ZrZn₂Ge in P4/mmm, tetragonal by r²SCAN => nearest neighbours (Zn–Zn) 2.80 Å, nearest neighbours (Zr–Ge) 2.80 Å